First-principles data

PET-OMAD-S (machine-learned potential) predicts that tetragonal YPt₃P (I4mm, #107) has a bulk modulus of 178 GPa.
SevenNet-0 (machine-learned potential) gives trigonal RbLiSnCl₆ (P312, #149) a volume of 31.2 Å³ per atom.
DFT (PBEsol) predicts that a neutral Al-on-Rh antisite in TaRh2Al (I4/mmm) (32-atom cell) has a density of states within about 0.4 eV of the Fermi level of 0.535 states/eV per atom.
r2SCAN+D4 predicts that triclinic Mg₂AgAuIn₂Te₆ (P1, #1) (remark: doubtful: it includes the strain energy of another functional's geometry) has an energy of formation of -0.54 eV per atom.
r2SCANh gives BiSe2 (P-1) a theoretical band gap of 1.22 eV.
DFT (PBEsol) predicts that the Lu(Mg) defect (4-fold site) in hexagonal Mg₃BN₃ (P6₃/mmc, #194) (1 in 24) has a lattice constant a of 3.572 Å, a lattice constant c of 15.95 Å, a mean distance from the doped site to its 4 nearest neighbours of 2.187 Å and a change in volume per atom of 1.487 %.
r2SCAN+D4 gives the Se(Te) defect in trigonal Zn₃S₂Te (P3m1, #156) (1 in 4) a theoretical widest gap near the Fermi level of 1.063 eV and a theoretical gap between filled and empty levels of 1.063 eV.
PBEsol+DMFT predicts that tetragonal PtNi₃ (1 0 0) (I4/mmm, #139) (3.6 Å film) has a theoretical band gap of 0.00 eV.